First-principles data

Compound & Space group & Case & Theory & Interatomic separation r(Te-Ga) for the 4 Ga atoms closest to Te [Å] & Force constant k of the Te–Ga stretch (4 nearest Ga atoms) [eV/Å²] \\
\hline
zincblende GaSb & F-43m, No. 216 & substitutional tellurium impurity at the antimony site (Te(Sb)), charge +1 & r²SCAN & 2.76 & 2.7 \\